DFT results

compound & space group & system & functional & mean tensile surface stress (τ_11 + τ_22)/2 [N/m] \\
\hline
wurtzite gallium arsenide & P63mc & (21-30) surface plane, outermost layer GaAs, subsurface GaAs & r2SCAN meta-GGA & 0.4 \\
wurtzite ZnTe & P63mc & (21-30) surface, ending in ZnTe over ZnTe & r2SCAN+rVV10 & 0.2 \\
SrHg3 & P63/mmc & (10-10) surface, ending in Sr over Hg & r2SCAN meta-GGA & -0.1 \\
Al2BaSe4 & Cccm & (010) surface plane, outermost layer a half-occupied layer of Ba, subsurface Se & r2SCAN+rVV10 & 0.0 \\
BiAuNa2 & Cmcm & (110) surface plane, outermost layer a half-occupied layer of Na, subsurface Bi & r2SCAN+rVV10 & 0.0 \\
Y6PdTe2 & Pnma & (101) surface, ending in Y over Y and Y & r2SCAN+rVV10 & 1.0 \\
Sc2Te & Pnma & (101) surface plane, outermost layer Sc, subsurface Sc, Te, Sc, Te and Sc & r2SCAN meta-GGA & -0.1 \\
Sn2Cd2Sb3P & C2 & (001) surface plane, outermost layer a half-occupied layer of Sb, subsurface Cd & r2SCAN+rVV10 & 1.5 \\
TiTe (titanium monotelluride) & P63/mmc & (10-11) surface plane, outermost layer a half-occupied layer of Ti, subsurface Te & r2SCAN meta-GGA & 0.2 \\
wurtzite mercury selenide & - & (21-30) surface plane, outermost layer HgSe, subsurface HgSe & r2SCAN+rVV10 & 0.1 \\
C15 YIr2 & Fd-3m & (100) surface, ending in half a plane of Y over 2 Ir & r2SCAN meta-GGA & 1.9 \\
SrSi6 & Cmcm & (001) surface plane, outermost layer a half-occupied layer of Sr, subsurface Si & r2SCAN meta-GGA & 3.1 \\
In5IrPr & P4/mmm & (100) surface plane, outermost layer a half-occupied layer of In, subsurface PrIrIn2 & r2SCAN meta-GGA & 1.6 \\
Y2NiRu & P4/mmm & (102) surface, ending in Y2NiRu over Y2NiRu & r2SCAN meta-GGA & 1.9 \\
NiLa2BaO5 & Immm & (010) surface plane, outermost layer 2 O, subsurface BaLa2NiO & r2SCAN+U & 0.9 \\
δ′-LiAl3 & Pm-3m & (111) surface, ending in LiAl3 over LiAl3 & r2SCAN meta-GGA & 1.3 \\
EuNaAsS4 & Ama2 & (120) surface plane, outermost layer a half-occupied layer of S, subsurface a half-occupied layer of EuS2, a half-occupied layer of S and As & r2SCAN meta-GGA & 0.4 \\
β-Sn & I41/amd & (110) surface, ending in Sn over Sn & r2SCAN meta-GGA & 1.2 \\
GaNi2Tm6 & Immm & (100) surface plane, outermost layer Tm, subsurface Tm and Tm2Ni2Ga & r2SCAN meta-GGA & 0.0 \\
Bi2GdO4Cl & P4/mmm & (001) surface plane, outermost layer a half-occupied layer of Cl, subsurface Bi & r2SCAN meta-GGA & 0.1 \\
CrV3Nb2 & R-3m & (01-12) surface plane, outermost layer a half-occupied layer of V, subsurface Nb & r2SCAN meta-GGA & 3.7 \\
epsilon-SnCu3 & Cmcm & (110) surface plane, outermost layer a half-occupied layer of Cu, subsurface Cu (out of CuSn), CuSn, 2 Cu, Sn (out of CuSn), a half-occupied layer of Cu and CuSn & r2SCAN meta-GGA & 1.4 \\
YVO4 (yttrium orthovanadate) & Cmcm & (010) surface plane, outermost layer a half-occupied layer of Y, subsurface 2 O & r2SCAN meta-GGA & -0.9 \\
WAs2 (tungsten diarsenide) & C2/m & (10-1) surface plane, outermost layer As, subsurface As and W & r2SCAN meta-GGA & 2.4 \\
MoSb2O6 & P-1 & (100) surface plane, outermost layer Sb, subsurface O and O & r2SCAN meta-GGA & -0.2 \\
Ag5PO4Se & P4/nmm & (001) surface plane, outermost layer Se, subsurface 4 Ag & r2SCAN meta-GGA & -0.3 \\
Cu4Zr3Ge2 & P-62m & (10-10) surface plane, outermost layer Zr, subsurface Ge & r2SCAN meta-GGA & 2.0 \\
C16H12CdN10S2 & P-1 & (001) surface plane, outermost layer H, subsurface CH, H, a half-occupied layer of C, a half-occupied layer of C, N, C and C & r2SCAN+rVV10 & 0.0 \\
Pt3CaP & P4/nmm & (201) surface plane, outermost layer P, subsurface Pt & r2SCAN meta-GGA & 1.6 \\
Cd2TeSe & I-42d & (001) surface plane, outermost layer a half-occupied layer of Cd, subsurface TeSe & r2SCAN+rVV10 & 0.1 \\
Pt2Ca5 & C2/c & (110) surface plane, outermost layer Ca, subsurface Pt & r2SCAN meta-GGA & 0.4 \\
Al2CaGe2 & P-3m1 & (0001) surface plane, outermost layer Al, subsurface Ge & r2SCAN meta-GGA & 0.1 \\